{"formula": "ordered InP₀.₅Sb₀.₅", "sg": "P3m1", "xc": "RPBE", "remark": "doubtful: it includes the strain energy of another functional's geometry", "formation energy from the elements [eV atom⁻¹]": -0.13}
{"formula": "TiWO5", "sg": "I4mm", "xc": "DFT (PBE)", "cell volume per atom [A^3/atom]": 17.7}
{"formula": "EuGeN2", "sg": "P3m1", "case": "-1.2% uniaxial strain along [1-100]", "xc": "MACE-MPA-0 (machine-learned potential)", "remark": "doubtful: it relaxed to a cell whose proportions differ from the given one's by over 8%", "cell volume per atom [A^3/atom]": 15.9}
{"formula": "LaAsTe₃", "sg": "P2₁/m", "xc": "PET-MAD-S 1.6 (machine-learned potential)", "cell volume per atom [A^3/atom]": 31.1}
{"formula": "AlNi₂Hf₂", "sg": "P4/mbm", "case": "(001) plane strained biaxially by +1.6%, remaining dimensions unchanged", "xc": "DFT (PBE)", "⟨dNN⟩ [Å]": 2.629, "minimum first-shell distance around Hf [Å]": 2.623, "distance from Hf to its farthest first-shell neighbor [Å]": 2.691}
{"formula": "Ga₄TeSe₂S", "sg": "R3m", "case": "under biaxial strain of +2.4% in the (0001) plane", "xc": "PBE+D3(BJ)", "energy difference ΔE with respect to the unstrained lattice [meV/atom]": 8.296, "direction-averaged in-plane stress σip (positive for tension) [GPa]": 2.230}
{"formula": "α-dicalcium silicate", "sg": "P3̄m1", "xc": "DFT (PBEsol)", "formation energy from the elements [eV atom⁻¹]": -3.04, "experimental value": "Ca2SiO4 (β (larnite), P21/c): formation enthalpy -2255 kJ/mol (298.15 K)"}
{"formula": "Nb₂CN", "sg": "R3̄m", "case": "under biaxial strain of -0.75% in the (0001) plane", "xc": "SevenNet-l3i5 (machine-learned potential)", "energy difference ΔE with respect to the unstrained lattice [meV/atom]": 1.450, "direction-averaged in-plane stress σip (positive for tension) [GPa]": -2.732}